sodium molybdenum sulfide (NaMo$_6$S$_8$) (space group R$\bar{3}$) was studied in GGA-PBEsol, where its magnetic moment equals 0.00 μB/atom.
lithium beryllium scandium nitride (LiBeScN$_2$) (space group P3m1) was studied in r²SCAN, where its magnetic moment equals 0.00 μB/atom.
lanthanum palladium antimonide (LaPdSb) (space group F$\bar{4}$3m) was studied in r²SCAN, where its magnetic moment equals 0.00 μB/atom.
CaHf(H$_2$PO$_2$)$_6$ (space group R$\bar{3}$) was studied in r²SCAN, where its magnetic moment equals 0.00 μB/atom.
ThRh3B (space group P63/mmc) was studied in r²SCAN, where its magnetic moment equals 0.00 μB/atom.
magnesium silver aluminum antimonide (MgAgAlSb$_2$) (space group P3m1) was studied in r²SCAN, where its magnetic moment equals 0.00 μB/atom.
Within r2SCAN+rVV10, Cs$_6$O$_2$Te (space group P$\bar{3}$1m) is found to have a magnetic moment of 0.00 μB/atom.
Within r²SCAN, MgScO(BO$_3$) (space group P2$_1$/m) is found to have a magnetic moment of 0.00 μB/atom.
Within r²SCAN, PtAlSe (space group P21/c) is found to have a magnetic moment of 0.00 μB/atom.
LiGaSi2N4 (space group Pc) was studied in r²SCAN, where its magnetic moment equals 0.00 μB/atom.
NaCa2Cu3Sb3 (space group Pmmn) was studied in r²SCAN, where its magnetic moment equals 0.00 μB/atom.
Ti$_5$B$_4$N$_3$ (space group P$\bar{3}$m1) was studied in r²SCAN, where its magnetic moment equals 0.00 μB/atom.
PuBr3-type NdBr$_3$ was studied in r2SCAN+rVV10 (remark: 4f moments left out), where its magnetic moment equals 0.00 μB/atom.
Within r2SCAN+rVV10, calcium beryllium boride (CaBeB) (space group P$\bar{6}$m2) is found to have a magnetic moment of 0.00 μB/atom.
the Ni-Al compound Ni$_3$Al$_4$ (space group P4/mmm) was studied in r²SCAN, where its magnetic moment equals 0.00 μB/atom.
Within DFT-LDA, cubic ZrAl$_3$ is found to have a magnetic moment of 0.00 μB/atom.
lithium rhenium nitride (LiReN$_2$) (space group P6$_3$/mmc) was studied in r²SCAN, where its magnetic moment equals 0.00 μB/atom.
Within GGA-PBEsol, the Mg-Cu-Sn compound MgCuSn (space group P4/nmm) is found to have a magnetic moment of 0.00 μB/atom.
AcAl2 (space group P63/mmc) was studied in r²SCAN, where its magnetic moment equals 0.00 μB/atom.
Li$_2$SiO$_3$ (space group Cmc2$_1$) was studied in r2SCAN+rVV10, where its magnetic moment equals 0.00 μB/atom.
Hf2ZnH2 (space group I4/mmm) was studied in r²SCAN, where its magnetic moment equals 0.00 μB/atom.
Within r2SCAN+rVV10, KIBr2Cl2 (space group P21/m) is found to have a magnetic moment of 0.00 μB/atom.
Within r²SCAN, NaVO3 (space group Cc) is found to have a magnetic moment of 0.00 μB/atom.
actinium technetium silicide (AcTcSi) (space group P4/nmm) was studied in r²SCAN, where its magnetic moment equals 0.00 μB/atom.